First-principles data

[rev-vdW-DF2//r2SCAN+rVV10] clean (111) facet of Cu, HfCl4 adsorbed on a full inhibitor layer of 1,3-dimethylimidazol-2-ylidene (bound by IMe → C5H7N2* + ½ H2; 3.4 per nm²), less one molecule per cell,, 1.48 nm² of surface per supercell (remark: not checked against measurements): molecular adsorption energy (negative if bound) = -0.74 eV
[r2SCAN] 2H-MoS₂, C–C complex (CS–CS), 2H polytype, at the measured lattice, charge -2, atom: C with 1 C at 1.66 Å and 3 Mo at 2.03 Å, part of the defect: Bader charge of C (ground state) = -0.83 e
[HSE06 on r2SCAN geometries (VASP)] SiC [P63mc], As on Si's site at the single Shockley stacking fault (3,1) on (0001), 4H polytype, Zhdanov numbers counted towards the Si face, charge +1 (remark: not checked against measurements; uncertain by about 0.005 eV from the potential step across the fault): segregation energy (on the site nearest the fault plane, negative if bound, from the bulk's hexagonal site, from the side of the polar fault on which the guest's energy is lower) = 0.025 eV, segregation energy (on the lowest site near the fault, negative if bound, from the bulk's hexagonal site, from the side of the polar fault on which the guest's energy is lower) = -0.003 eV
[HSE06-D3(BJ)//r2SCAN+rVV10] a-TiO₂ slab with 4.1 surface OH per nm², reaction O-H* + HfCp(OMe)3 → O-Hf(C5H5)(OMe)2* + MeOH (HfCp(OMe)3 = (cyclopentadienyl)trimethoxohafnium), 1.46 nm² of surface per supercell (remark: not checked against measurements; one patch of a glass that a learned potential made): reaction energy (from the separated reactants to the adsorbed products) = -2.39 eV, reaction energy (from the separated reactants to the separated products) = -1.21 eV, desorption energy of the gaseous product = 1.19 eV
[r2SCAN+rVV10] organosilicate glass (SiCOH) with one methyl group to each Si (modelled as Si22C22O33H66), reaction Si-O + NH3 → Si-NH2 + H-O of one molecule with one Si-O bond, at one 1.63 Å bond picked as typical, with the attacked Si bonded to 3 O and 1 C, and the leaving O to 2 Si at an angle of 148° to the bond, with the molecule beside it, before it reacts (remark: the glass is a bond-switching model): distance from the attacked Si to the leaving O = 1.63 Å, distance from the attacked Si to the molecule's N = 3.13 Å, distance from the molecule's N to the transferred H = 1.02 Å, distance from the leaving O to the transferred H = 2.82 Å
[harmonic transition-state theory on RPBE//rev-vdW-DF2] reaction acac* → CH3C(CH)O* + CH3CO* on Ni/Si-terminated NiSi(111), acac: acetylacetonate (remark: the barrier may be too low, as DFT didn't follow the whole path): log10 of the forward rate constant in s⁻¹ (200 °C) = 7.2, log10 of the forward rate constant in s⁻¹ (300 °C) = 8.3, log10 of the forward rate constant in s⁻¹ (400 °C) = 9.0, log10 of the backward rate constant in s⁻¹ (300 °C, per site at unit coverages) = 1.4
[PBEsol ΔSCF on r2SCAN+rVV10 geometries] OH-terminated α-cristobalite SiO₂(101) bearing 4.9 single Si–OH groups per square nanometer, C atom (in C4H9AlO; bonded to 3 H and C; one of 2 alike) of the adsorbed product of the step O-AlMe(OiPr)* + H → O-AlMe(OCMe2)* + H2 (earlier: AlMe2(OiPr) monomer binds at O-H and loses Me as CH4), at a coverage of 0.61/nm² (remark: its lab check passed, but had no case like this; the product may have lower forms): core-level C 1s binding energy (from the vacuum level of the adsorbate-free surface, calibrated to one measured line) = 289.94 eV
[rev-vdW-DF2] Ta(cyclo[CCHCHCHCH]) adsorbed on Si-terminated TaSi2(10-12): shortest bond from adsorbate Ta to surface Si = 2.56 Å, shortest bond from adsorbate Ta to surface Ta = 3.16 Å, shortest bond from adsorbate C to surface Si = 1.90 Å, longest Ta-C bond length within the adsorbate = 2.43 Å, longest C-C bond length within the adsorbate = 1.45 Å